{"formula": "wurtzite gallium(III) nitride", "sg": "P6_3mc", "case": "Be_Ga-P_N associate, charge -1, atom: Be with 3 N at 1.78 to 1.79 Å and 1 P at 2.08 Å, part of the defect", "xc": "r2SCAN ΔSCF", "remark": "such values missed their lab check, which had only other elements; functionals differ on Be's initial-state shifts", "initial-state contribution to the Be 1s core-level shift relative to substitutional Be on the Ga site in charge state -1 [eV]": -0.31, "core-hole screening contribution to the Be 1s binding-energy shift with respect to substitutional Be_Ga with charge -1 [eV]": -0.25}